First-principles data

Task: estimate the r2SCAN meta-GGA result for Zr_Ag at the unstable stacking fault along the 1/6[11-2] slip path on (111) in cubic elemental silver (Ag) (Fm-3m).
Answer: net atomic charge of Zr from Bader analysis, site nearest the fault plane 1.58 e, d_min(Zr–X) at the site nearest the fault plane, X = any neighboring atom 2.873 Å, zirconium Bader net charge away from the fault (bulk-like site) 1.58 e, d_NN(Zr) far from the fault 2.924 Å and V_rel (far from the fault) 4.8 Å³

Task: estimate the r2SCAN meta-GGA result for a Zr atom (bonded to 6 O at 1.99 to 2.35 Å; 2.9 Å into the orthorhombic Hf0.5Zr0.5O2 from the electrode's outer plane that the polarization points away from) in a stack of orthorhombic Hf0.5Zr0.5O2 between TiN(111) electrodes with 5.6 more O per nm² (remark: one small model of the interface; the oxide has a head-to-head domain wall).
Answer: ground-state atoms-in-molecules (AIM) charge on Zr 2.63 e

Q: What does r2SCAN on r2SCAN+rVV10 geometries give for a Zr atom (bonded to 4 N, and to 2 O of the surface) of intact adsorbed Zr(NMe2)4 on bare a-InGaZnO4 (adsorbate coverage of 0.86 per nm²) (remark: one small patch, and a learned potential made the glass; partly dissociated, with a bond stretched by over 18%)?
A: The initial-state Bader charge of Zr (no core hole) is 2.53 e, the final-state Bader charge of Zr, including the core-hole charge is 2.46 e and the adsorbate's uptake of Bader electrons in response to core ionisation (overstates the charge transfer) is 0.39.

Task: estimate the r2SCAN+rVV10 result for Zr on free-standing 1L h-BN with a V_B whose 3 under-coordinated rim atoms are replaced by O (as adsorbed).
Answer: net atomic charge of Zr from Bader analysis 0.47 e, Hirshfeld atomic spin moment, Zr 3.03 μB, total magnetic moment 4 μB, shortest Zr–O distance d_min 2.33 Å and shortest Zr–B distance d_min 2.77 Å

Task: estimate the r2SCAN meta-GGA result for Be substituting for Zr in m-zirconium dioxide (defect charge of -2).
Answer: Bader effective charge of an individual Zr atom at a distance of 3.3 Å from the defect center 2.66 e, Bader effective charge of an individual Zr atom at a distance of 3.4 Å from the defect center 2.66 e, Bader effective charge of an individual O atom at a distance of 3.4 Å from the defect center -1.36 e, Bader effective charge of an individual Zr atom at a distance of 3.5 Å from the defect center 2.64 e, Bader effective charge of an individual Zr atom at a distance of 3.6 Å from the defect center 2.66 e and Bader effective charge of an individual Zr atom at a distance of 3.8 Å from the defect center 2.66 e

Q: What does r2SCAN meta-GGA give for a complex of an interstitial H atom and C substituting for O in monoclinic HZO (HfZrO4) (Pc) (+3 charge state, polar o-phase, Hf and Zr ordered on alternate (001) planes, O site with O–Zr = 2.04–2.16 Å (×2) and O–Hf = 2.13 Å (×1))?
A: The Bader effective charge of an individual Zr atom at a distance of 2.8 Å from the defect center is 2.64 e, the Bader effective charge of an individual O atom at a distance of 3.0 Å from the defect center is -1.34 e, the Bader effective charge of an individual Zr atom at a distance of 3.1 Å from the defect center is 2.66 e, the Bader effective charge of an individual Hf atom at a distance of 3.1 Å from the defect center is 2.67 e, the Bader effective charge of an individual O atom at a distance of 3.1 Å from the defect center is -1.30 e and the Bader effective charge of an individual Zr atom at a distance of 3.2 Å from the defect center is 2.68 e.

Q: What does r2SCAN meta-GGA give for Zr on Mo's site at the top of the slip by 1/2[1-11] on (110) in Mo (Im-3m)?
A: The net atomic charge of Zr from Bader analysis, site nearest the fault plane is 1.20 e, the d_min(Zr–X) at the site nearest the fault plane, X = any neighboring atom is 2.79 Å, the zirconium Bader net charge away from the fault (bulk-like site) is 1.20 e, the d_NN(Zr) far from the fault is 2.779 Å and the V_rel (far from the fault) is 4.7 Å³.

Q: What does r2SCAN meta-GGA give for Zr on Ti's site in amorphous Ti42C17N41 (mean over sites) (remark: a learned potential made the glass)?
A: The net atomic charge of Zr from Bader analysis is 2.10 e, the Bader atomic volume of Zr is 11.2 Å³, the magnetic moment on Zr is 0.0 μB and the shortest interatomic distance from Zr is 2.08 Å.

Task: estimate the GGA-PBEsol result for cleavage through a sheet of Zr on Co sites in the (0001) plane of Co (P63/mmc) (4.78 Zr per nm² or 1 per 4 primitive cells of the plane, neutral cell, cut between atomic planes 1.98 Å apart, with Zr on the relaxed surface after cleaving).
Answer: q_Bader(Zr) 1.22 e, closest Zr-Co contact 2.545 Å, Zr height above the topmost host atom 0.66 Å and magnetic moment on the Zr atom 0.31 μB

Task: estimate the r2SCAN meta-GGA result for a Zr atom (bonded to 7 O at 2.04 to 2.33 Å; 3.1 Å into the orthorhombic Hf0.5Zr0.5O2 from the electrode's outer plane that the polarization points towards) in a stack of orthorhombic Hf0.5Zr0.5O2 between W(001) electrodes with 6.0 more O per nm² (remark: one small model of the interface; the stack has a lower, rebuilt form).
Answer: ground-state atoms-in-molecules (AIM) charge on Zr 2.65 e and number of electrons gained by the core-ionized atom in bands within ~1 eV of E_F 0.63

Q: What does r2SCAN meta-GGA give for Zr migration by the vacancy mechanism in NiAl (Pm-3m) (on Al's site, paired with a vacancy of Al)?
A: The Bader charge on Zr at the saddle point is 1.50 e, the local magnetic moment on Zr in the transition state is 0.0 μB, the relaxation volume ΔV_rel at the transition state is 10.0 Å³, the shortest Zr-Ni interatomic distance at the saddle point is 2.52 Å and the shortest Zr-Al interatomic distance at the saddle point is 2.88 Å.

Task: estimate the r2SCAN on r2SCAN+rVV10 geometries result for a Zr atom (bonded to 4 N, and to 2 O of the surface) of intact adsorbed Zr(NMe2)4 on surface-hydroxylated m-HfO2(-111) (2.3 OH_t and 2.3 OH_br per nm²) (adsorbate coverage of 0.76 per nm²) (remark: at best metastable, as a reacted form is lower).
Answer: initial-state Bader charge of Zr (no core hole) 2.46 e, final-state Bader charge of Zr, including the core-hole charge 2.37 e and adsorbate's uptake of Bader electrons in response to core ionisation (overstates the charge transfer) 0.30

Task: estimate the r2SCAN on r2SCAN+rVV10 geometries result for a Zr atom (in Cl2HOZr; bonded to O and 2 Cl, and to 2 O of the surface) of the adsorbed product of the step O-ZrCl3* + H2O → O-ZrCl2(OH)* + HCl (earlier: ZrCl4 binds at O-H and loses Cl as HCl) on hydroxylated α-cristobalite SiO2(101) (single silanols, 4.9 OH/nm²) (adsorbate coverage of 0.61 per nm²) (remark: the product may have lower forms).
Answer: initial-state Bader charge of Zr (no core hole) 2.54 e, final-state Bader charge of Zr, including the core-hole charge 2.56 e and adsorbate's uptake of Bader electrons in response to core ionisation (overstates the charge transfer) 0.31

Task: estimate the r2SCAN+rVV10 result for one Zr atom on substrate-free monolayer 1H-MoS2 with an isolated O_S point defect in the top S sublayer (adsorption from the upper side, relaxed).
Answer: net atomic charge of Zr from Bader analysis 1.70 e, Hirshfeld atomic spin moment, Zr 0.57 μB, total magnetic moment 2 μB, shortest Zr–O distance d_min 1.90 Å, shortest Zr–S distance d_min 2.50 Å and shortest Zr–Mo distance d_min 2.69 Å

Q: What does r2SCAN on r2SCAN+rVV10 geometries give for a Zr atom (in C11H24N3Zr, which has no bond to the surface; bonded to 3 N and 5 C) of reacted ZrCp(NMe2)3 (turned into C11H24N3Zr (with H from the slab, with no bond to the surface)) on Ru(0001), with a full layer of H in fcc hollows (coverage 0.99 per nm²) (remark: other products may be lower; a charge-transfer final state, so the main line may lie higher)?
A: The final-state Bader charge of Zr, including the core-hole charge is 1.96 e and the adsorbate's uptake of Bader electrons in response to core ionisation (overstates the charge transfer) is 0.91.

Task: estimate the r2SCAN meta-GGA result for a Zr atom (bonded to 5 O at 1.95 to 2.23 Å and 1 N at 2.20 Å; 2.3 Å into the monoclinic ZrO2(010) from the electrode's outer plane) in a stack of TiN(001)–monoclinic ZrO2(010)–TiN(001) sandwich structure (remark: one small model of the interface; the stack has a lower, rebuilt form; the stack's own moments are left out).
Answer: ground-state atoms-in-molecules (AIM) charge on Zr 2.53 e and number of electrons gained by the core-ionized atom in bands within ~1 eV of E_F 0.83